monoclinic Ba3Ag2Te4 in C2/m, p-type transport by r2SCAN + spin-orbit coupling -> Seebeck coefficient at 900 K (doping 1e+18 per cm³) 659 μV/K, Seebeck coefficient at 900 K (doping 1e+19 per cm³) 462 μV/K, Seebeck coefficient at 900 K (doping 1e+20 per cm³) 271 μV/K, Seebeck coefficient at 900 K (doping 1e+21 per cm³) 104 μV/K
β-thulium disilicate, p-type transport by hybrid DFT (HSE06) -> Seebeck coefficient at 900 K (doping 1e+18 per cm³) 844 μV/K, Seebeck coefficient at 900 K (doping 1e+19 per cm³) 646 μV/K, Seebeck coefficient at 900 K (doping 1e+20 per cm³) 448 μV/K, Seebeck coefficient at 900 K (doping 1e+21 per cm³) 253 μV/K
trigonal CaTaNbO6 in P-31c, p-type transport by r2SCAN + spin-orbit coupling -> Seebeck coefficient at 900 K (doping 1e+18 per cm³) 865 μV/K, Seebeck coefficient at 900 K (doping 1e+19 per cm³) 666 μV/K, Seebeck coefficient at 900 K (doping 1e+20 per cm³) 468 μV/K, Seebeck coefficient at 900 K (doping 1e+21 per cm³) 271 μV/K
monoclinic PtSnSe4 in C2/m, electron carriers by r2SCAN + spin-orbit coupling (remark: The undoped crystal's own electrons and holes change the coefficient by 10 μV/K or more up to 10¹⁸ per cm³ at 600 K and up to 10¹⁹ at 900 K, and the second set's often at heavier doping and lower temperature too. Those values hang on the gap, and on giving electrons and holes the same relaxation time. r2SCAN usually makes a gap too narrow. HSE06 gives these bands a gap of 0.99 eV) -> Seebeck coefficient at 900 K (doping 1e+18 per cm³) -92 μV/K, Seebeck coefficient at 900 K (doping 1e+19 per cm³) -499 μV/K, Seebeck coefficient at 900 K (doping 1e+20 per cm³) -364 μV/K, Seebeck coefficient at 900 K (doping 1e+21 per cm³) -176 μV/K
delafossite AgScO2, electron carriers by r2SCAN + spin-orbit coupling -> Seebeck coefficient at 900 K (doping 1e+18 per cm³) -618 μV/K, Seebeck coefficient at 900 K (doping 1e+19 per cm³) -420 μV/K, Seebeck coefficient at 900 K (doping 1e+20 per cm³) -231 μV/K, Seebeck coefficient at 900 K (doping 1e+21 per cm³) -109 μV/K
BaGaGeH in P3m1, electrons by HSE06 + spin-orbit coupling -> Seebeck coefficient at 900 K (doping 1e+18 per cm³) -568 μV/K, Seebeck coefficient at 900 K (doping 1e+19 per cm³) -425 μV/K, Seebeck coefficient at 900 K (doping 1e+20 per cm³) -240 μV/K, Seebeck coefficient at 900 K (doping 1e+21 per cm³) -86 μV/K
orthorhombic Mg2InPN4 in Pmn21, p-type transport by HSE06 + spin-orbit coupling -> Seebeck coefficient at 900 K (doping 1e+18 per cm³) 782 μV/K, Seebeck coefficient at 900 K (doping 1e+19 per cm³) 584 μV/K, Seebeck coefficient at 900 K (doping 1e+20 per cm³) 386 μV/K, Seebeck coefficient at 900 K (doping 1e+21 per cm³) 194 μV/K
trigonal Li14P2O3N6 in P-3, electron carriers by r2SCAN + spin-orbit coupling -> Seebeck coefficient at 900 K (doping 1e+18 per cm³) -680 μV/K, Seebeck coefficient at 900 K (doping 1e+19 per cm³) -483 μV/K, Seebeck coefficient at 900 K (doping 1e+20 per cm³) -296 μV/K, Seebeck coefficient at 900 K (doping 1e+21 per cm³) -140 μV/K